Simulation summary

At the rev-vdW-DF2 level, WSeTe [No. 156] (remark: doubtful) shows a mean density of states in a window of roughly ±0.2 eV centred on E_F of 0.288 states/eV per atom. According to DFT (PBE), TaWCN [No. 25] (in the TaNbCN lattice) has a mean density of states in a window of roughly ±0.2 eV centred on E_F of 0.134 states/eV per atom. At the r2SCAN meta-GGA level, RuNi [No. 123] (strained +3% in shear between [001] and [100]) shows a mean density of states in a window of roughly ±0.2 eV centred on E_F of 1.220 states/eV per atom, a ⟨v_F⟩ of 4.086 10⁵ m/s, a total energy per atom referenced to zero strain of 6.383 meV atom⁻¹ and a tangential stress of 5.689 GPa. According to DFT (PBE), SrFeOTe [No. 63] has a mean density of states in a window of roughly ±0.2 eV centred on E_F of 0.467 states/eV per atom, an electron spin polarization in an energy window around E_F of -42.32 % and a maximum spin magnetic moment on a single atom of 2.971 μB. At the r2SCAN meta-GGA level, molybdenum [No. 229] shows a mean density of states in a window of roughly ±0.2 eV centred on E_F of 0.562 states/eV per atom, a ⟨v_F⟩ of 8.381 10⁵ m/s, a shear modulus (VRH average) of 127.8 GPa, a VRH Young's modulus of 332.0 GPa, a c11 of 497.2 GPa and a c12 of 164.1 GPa. Experimentally, it has a shear modulus of 125 GPa (polycrystal, 293 K), a Young's modulus of 331 GPa (wire filament), a C11 of 460 GPa (bcc) and a C12 of 176 GPa (bcc, single crystal, 298 K). According to DFT (PBE), Pt2Si3 [P63/mmc] (+2.4% biaxial strain in the (0001) plane, other dimensions held) has a mean density of states in a window of roughly ±0.2 eV centred on E_F of 0.332 states/eV per atom, a total energy per atom referenced to zero strain of 20.26 meV atom⁻¹ and a mean in-plane stress (negative in compression) of 7.787 GPa. At the DFT (PBEsol) level, half-Heusler DyNiSb shows a mean density of states in a window of roughly ±0.2 eV centred on E_F of 4.892 states/eV per atom, a ⟨v_F⟩ of 0.236 10⁵ m/s, an electron spin polarization in an energy window around E_F of -98.84 % and a maximum spin magnetic moment on a single atom of 4.829 μB. According to DFT (PBE), HfMoN2 [No. 164] (-3% (10-10) biaxial strain, out-of-plane dimension fixed) has a mean density of states in a window of roughly ±0.2 eV centred on E_F of 0.285 states/eV per atom, a total energy per atom referenced to zero strain of 50.51 meV atom⁻¹ and a mean in-plane stress (negative in compression) of -25.96 GPa. According to DFT (PBE), TiNbAlC [P-3m1] (+1.5% biaxial strain in the (0001) plane, other dimensions held) has a mean density of states in a window of roughly ±0.2 eV centred on E_F of 0.321 states/eV per atom. According to DFT (PBEsol), Ti2CoCu [No. 6] (in the Zr2CoCu lattice) has a mean density of states in a window of roughly ±0.2 eV centred on E_F of 1.109 states/eV per atom and a ⟨v_F⟩ of 1.798 10⁵ m/s. At the DFT (PBE) level, PdAu [R-3m] (+3.6% biaxial strain in the (10-10) plane) shows a mean density of states in a window of roughly ±0.2 eV centred on E_F of 0.680 states/eV per atom, a ⟨v_F⟩ of 4.961 10⁵ m/s, a total energy per atom referenced to zero strain of 22.44 meV atom⁻¹ and a mean in-plane stress (negative in compression) of 6.002 GPa. According to r2SCAN meta-GGA, PtNiAl3 [No. 156] (-1.5% (11-20) biaxial strain) has a mean density of states in a window of roughly ±0.2 eV centred on E_F of 0.192 states/eV per atom, a total energy per atom referenced to zero strain of 6.766 meV atom⁻¹ and a mean in-plane stress (negative in compression) of -5.005 GPa. According to DFT (PBEsol), ZrMo3N4 [No. 164] has a mean density of states in a window of roughly ±0.2 eV centred on E_F of 0.379 states/eV per atom. At the DFT (PBEsol) level, TaNb3N4 [Pmm2] (-1.5% biaxial strain in the (001) plane) shows a mean density of states in a window of roughly ±0.2 eV centred on E_F of 0.196 states/eV per atom, a total energy per atom referenced to zero strain of 10.82 meV atom⁻¹ and a mean in-plane stress (negative in compression) of -11.29 GPa. According to revPBE, ordered Hg3P0.5As0.5 [No. 187] (at 0.5 GPa) has a mean density of states in a window of roughly ±0.2 eV centred on E_F of 0.464 states/eV per atom. According to DFT (PBEsol), antifluorite Mg2Sn [Fm-3m] (on the lattice of Mg2Pb) has a mean density of states in a window of roughly ±0.2 eV centred on E_F of 0.090 states/eV per atom. At the WC level, Sc3GaB [No. 221] (at 6 GPa) shows a mean density of states in a window of roughly ±0.2 eV centred on E_F of 1.173 states/eV per atom. According to DFT (PBEsol), TiNbCo6 [No. 123] (uniaxial [001] strain of +2%, laterally clamped) has a mean density of states in a window of roughly ±0.2 eV centred on E_F of 1.150 states/eV per atom and a uniaxial stress (+ tensile, − compressive) of 6.794 GPa. According to DFT (PBE), Ru2NiAl [No. 225] (at 2 GPa) has a mean density of states in a window of roughly ±0.2 eV centred on E_F of 1.112 states/eV per atom and a ⟨v_F⟩ of 2.765 10⁵ m/s. At the DFT-LDA level, PdBi [No. 194] shows a mean density of states in a window of roughly ±0.2 eV centred on E_F of 0.464 states/eV per atom and a ⟨v_F⟩ of 8.473 10⁵ m/s. According to DFT-LDA, TiMoCo6 [No. 187] (+2.4% (0001) biaxial strain) has a mean density of states in a window of roughly ±0.2 eV centred on E_F of 1.093 states/eV per atom. At the DFT (PBEsol) level, AgAl [No. 166] shows a mean density of states in a window of roughly ±0.2 eV centred on E_F of 0.349 states/eV per atom, a ⟨v_F⟩ of 9.087 10⁵ m/s, a shear modulus (VRH average) of 26.71 GPa, a VRH Young's modulus of 73.82 GPa, a c11 of 132.0 GPa and a c12 of 97.30 GPa. At the DFT-LDA level, VPtS4 [No. 10] shows a mean density of states in a window of roughly ±0.2 eV centred on E_F of 0.438 states/eV per atom, an electron spin polarization in an energy window around E_F of 71.65 % and a maximum spin magnetic moment on a single atom of 1.007 μB. According to DFT (PBEsol), Cu2CoPtAl4 [No. 65] has a mean density of states in a window of roughly ±0.2 eV centred on E_F of 0.368 states/eV per atom, an electron spin polarization in an energy window around E_F of -18.51 % and a maximum spin magnetic moment on a single atom of 0.513 μB. According to LDA (VWN), Ni2Cu3 [C2/m] (+1.5% biaxial strain in the (100) plane) (remark: doubtful) has a mean density of states in a window of roughly ±0.2 eV centred on E_F of 0.734 states/eV per atom. At the SCAN level, CuCd4As3 [No. 187] (at 6 GPa) shows a mean density of states in a window of roughly ±0.2 eV centred on E_F of 0.312 states/eV per atom. According to DFT (PBE), PtNi5Al2 [No. 166] (at 6 GPa) has a mean density of states in a window of roughly ±0.2 eV centred on E_F of 0.740 states/eV per atom. According to optB88-vdW, GeSSe [No. 10] has a mean density of states in a window of roughly ±0.2 eV centred on E_F of 0.165 states/eV per atom, a shear modulus (VRH average) of 19.68 GPa, a VRH Young's modulus of 50.68 GPa and a polycrystalline Poisson's ratio ν (Hill average) of 0.288. At the r2SCAN meta-GGA level, Ti2Mo2CN [No. 119] (+2.4% (100) biaxial strain, out-of-plane dimension fixed) shows a mean density of states in a window of roughly ±0.2 eV centred on E_F of 0.780 states/eV per atom, a total energy per atom referenced to zero strain of 19.22 meV atom⁻¹ and a mean in-plane stress (negative in compression) of 9.655 GPa. According to WC, Heusler MnRh2Sn [Fm-3m] has a mean density of states in a window of roughly ±0.2 eV centred on E_F of 0.502 states/eV per atom, a ⟨v_F⟩ of 4.120 10⁵ m/s, an electron spin polarization in an energy window around E_F of 9.66 % and a maximum spin magnetic moment on a single atom of 3.836 μB. According to WC, AgAu7 [No. 225] has a mean density of states in a window of roughly ±0.2 eV centred on E_F of 0.324 states/eV per atom. At the r2SCAN meta-GGA level, SbB3N4 [No. 44] (at 3 GPa) shows a mean density of states in a window of roughly ±0.2 eV centred on E_F of 0.192 states/eV per atom.